Computed values

| Crystal | Space group | Case | Theory | Result | experiment |
|---|---|---|---|---|---|
| CaCuAs | P6<sub>3</sub>/mmc, no. 194 | - | r2SCAN+rVV10 | magnetization M 0.00 μ_B/atom | - |
| PdRuF<sub>8</sub> | Imm2, no. 44 | - | GGA-PBE | largest atomic magnetic moment 1.36 μB; saturation magnetisation μ_0M_s 0.16 T; energy by which FM order is favored over the best competing order 2 meV per magnetic atom | - |
| Ti3AlN | Pm-3m | - | r²SCAN | magnetization M 0.00 μ_B/atom | - |
| RbBeAuS2 | Cmme | - | HSEsol | formation energy per atom -0.94 eV atom⁻¹ | - |
| BaPb<sub>2</sub>F<sub>6</sub> | P-3m1, no. 164 | - | PBE0 | magnetization M 0.00 μ_B/atom | - |
| KCu(CO3)2 | R-3 | - | r²SCAN | computed band gap E<sub>g</sub> 1.09 eV | - |
| LuHf2TaO8 | P2 | - | r²SCAN | optical dielectric constant calculated with r2SCAN 4.49 | - |
| CaBe<sub>2</sub>N<sub>2</sub> | P4/mbm, no. 127 | - | HSE | magnetization M 0.00 μ_B/atom | - |
| boron oxide (B<sub>2</sub>O<sub>3</sub>) | I-42d, no. 122 | - | DD-r2SCANH | computed band gap E<sub>g</sub> 11.90 eV | B2O3 (α, hexagonal, P3121): band gap = 9.0 eV |
| CaB<sub>2</sub>S<sub>4</sub> | I-4, no. 82 | start: r²SCAN | GW (G0W0 from r2SCAN) | computed band gap E<sub>g</sub> 5.10 eV | - |
| CaBi<sub>2</sub>Te<sub>4</sub> | R-3m, no. 166 | - | rev-vdW-DF2 | density ρ 6.67 g cm⁻³; energy relative to competing phases 22 meV/atom | - |
| Li7NdC2 | P4/mmm | - | r2SCAN+rVV10 | density ρ 1.76 g cm⁻³; energy relative to competing phases 70 meV/atom; total density of states (TDOS) at E<sub>F</sub> 0.38 per eV per atom | - |
| Ca<sub>2</sub>PN<sub>3</sub> | Cmc2<sub>1</sub>, no. 36 | - | r²SCAN | atomic volume 13.8 Å³/atom | - |
| BaMn<sub>2</sub>O<sub>8</sub> | Fddd, no. 70 | spin polarisation off | r2SCAN+U | atomic volume 16.7 Å³/atom | - |
| TaPd<sub>2</sub> | Immm, no. 71 | - | r²SCAN | bulk modulus B<sub>0</sub> 225 GPa | - |
| LiMo<sub>3</sub>N<sub>2</sub>S<sub>4</sub> | Cm, no. 8 | - | r2SCAN+rVV10 | density ρ 4.99 g cm⁻³; energy relative to competing phases 103 meV/atom; cohesive energy per atom 4.98 eV atom⁻¹; total density of states (TDOS) at E<sub>F</sub> 0.20 per eV per atom | - |
| AgBiCr<sub>2</sub>O<sub>6</sub> | R3, no. 146 | transition: Curie | PBE force theorem, Monte Carlo | T<sub>C</sub> (magnetic force theorem) 250 K | - |
| LiGaB<sub>2</sub>O<sub>5</sub> | P1, no. 1 | - | DD-r2SCANH with spin-orbit coupling | computed band gap E<sub>g</sub> 9.03 eV | - |
| La<sub>4</sub>BiO<sub>4</sub>Cl | Cmmm, no. 65 | - | r2SCAN+rVV10 | formation energy per atom -3.24 eV atom⁻¹ | - |
| Sc<sub>3</sub>Co<sub>4</sub>As<sub>4</sub> | Immm, no. 71 | - | r²SCAN | largest atomic magnetic moment 0.78 μB; saturation magnetisation μ_0M_s 0.00 T; unsigned degree of spin polarisation at E<sub>F</sub> 0.0 %; energy by which FM order is favored over the best competing order -12 meV per magnetic atom | - |
| AcSn2Br7 | Pm | - | HSE | computed minimum vertical gap between the valence and conduction bands 3.02 eV | - |
| SrIrPt | Imma, no. 74 | - | r²SCAN | magnetization M 0.05 μ_B/atom | - |
| Nb<sub>2</sub>Co<sub>7</sub>Pt<sub>11</sub> | P4/mmm, no. 123 | - | r²SCAN | density ρ 16.10 g cm⁻³; energy relative to competing phases 40 meV/atom; cohesive energy per atom 5.75 eV atom⁻¹; total density of states (TDOS) at E<sub>F</sub> 0.37 per eV per atom | - |
| AgCuF3 | C2/c | - | r²SCAN | formation energy per atom -1.58 eV atom⁻¹ | - |